Simulation summary

Compound, Symmetry, Method, Mean atomic volume [Å3/atom]
NbFeAs, F-43m, r2SCAN, 15.1
TaNb4C4, I4/m, r2SCAN, 12.3